Computed values

At the transition-state theory on rev-vdW-DF2//r²SCAN+rVV10 level, bis(ethylcyclopentadienyl)ruthenium adsorbed on a full inhibitor layer of p-toluidine (bound by toluidine → C7H8N* + ½ H2; 1.9 per nm²), less one molecule per cell, on bare Ru(0001) (1.57 nm² cell, gas at 10 Pa) (remark: not checked against measurements; with estimated vibrations) shows a common logarithm of the fraction of sites occupied by the intact molecule at equilibrium at 250 °C, disregarding reactions of 0.0.
According to transition-state theory on optB88-vdW//r²SCAN+rVV10, MoCl5 adsorbed on a full inhibitor layer of phenylphosphonic acid (bound by PhPO3H2 → PC6H6O3* + ½ H2; 2.0 per nm²) on clean (110) surface of tungsten (1.48 nm² cell, gas at 10 Pa) (remark: not checked against measurements; the adsorbed precursor is ionized, so this holds only at about one per cell; with estimated vibrations) has a common logarithm of the fraction of sites occupied by the intact molecule at equilibrium at 400 °C, disregarding reactions of 0.0.
At the transition-state theory on HSE06-D3(BJ)//r²SCAN+rVV10 level, HfCl4 adsorbed on a full inhibitor layer of hexafluoroacetylacetone (enol) (bound by Hhfac + OH* → C5HO2F6* + H2O; 2.5 per nm²), less one molecule per cell, on amorphous HfO2 with 6.7 OH per nm² (1.19 nm² cell, gas at 10 Pa) (remark: not checked against measurements; one patch of a glass that a learned potential made; the reference layer relaxed to a lower form; with estimated vibrations) shows a common logarithm of the fraction of sites occupied by the intact molecule at equilibrium at 250 °C, disregarding reactions of 0.0.
At the transition-state theory on r²SCAN+rVV10 level, tris(acetylacetonato)rhodium adsorbed on pristine (100) surface of TiN (1.78 nm² cell, gas at 10 Pa) (remark: not checked against measurements; crowded by its periodic images; the adsorbed molecule has a nearly broken bond) shows a common logarithm of the fraction of sites occupied by the intact molecule at equilibrium at 250 °C, disregarding reactions of 0.0.
At the transition-state theory on r²SCAN+rVV10 level, dicarbonyl(methylcyclopentadienyl)(nitrosyl)molybdenum adsorbed on a full inhibitor layer of (dimethylamino)trimethylsilane (bound by SiMe3(NMe2) + H* → SiC3H9* + C2H7N; 2.8 per nm²), less one molecule per cell, on amorphous SiO2 with 4.1 OH per nm² (1.45 nm² cell, gas at 10 Pa) (remark: not checked against measurements; one patch of a glass that a learned potential made; the slab has a lower form; with estimated vibrations) shows a common logarithm of the fraction of sites occupied by the intact molecule at equilibrium at 250 °C, disregarding reactions of -7.9.
According to transition-state theory on rev-vdW-DF2//r²SCAN+rVV10, (cyclopentadienyl)trimethoxohafnium adsorbed on a full inhibitor layer of acetylacetone (enol) (bound by Hacac → C5H7O2* + ½ H2; 2.7 per nm²) on bare Cu(111) (1.48 nm² cell, gas at 10 Pa) (remark: not checked against measurements; the inhibitors move aside, over an unknown barrier; with estimated vibrations) has a common logarithm of the fraction of sites occupied by the intact molecule at equilibrium at 250 °C, disregarding reactions of -10.9.
According to transition-state theory on r²SCAN+rVV10, tetrakis(ethylmethylamido)hafnium adsorbed on molybdenum (110) surface with an ordered (2×1) oxygen adlayer in three-fold hollows at half-monolayer coverage (1.12 nm² cell, gas at 10 Pa) (remark: not checked against measurements; crowded by its periodic images) has a common logarithm of the fraction of sites occupied by the intact molecule at equilibrium at 250 °C, disregarding reactions of 0.0.